* HfSe10Sn4 [No. 12], point defect Sb_Se (site 4 of 5), 1-in-20 replacement: HSE06+D3(BJ) computed largest energy gap near the Fermi level 0.213 eV, computed energy gap between occupied and unoccupied states 0.000 eV
* Ge3Sn [No. 8], point defect In_Ge (site 10 of 12), 1-in-36 replacement: GGA-PBEsol substitution energy 0.27 eV
* S4Se3Zn7 [No. 8], point defect V_S^{×} (site 4 of 4), 28-atom supercell, elemental reference states: DFT-LDA (remark: doubtful: it includes the strain energy of another functional's geometry) defect formation enthalpy ΔHf 4.34 eV
* CdS2Zn [No. 115], (100) surface, film thickness 17.7 Å: r2SCAN meta-GGA surface energy σ 0.48 J/m²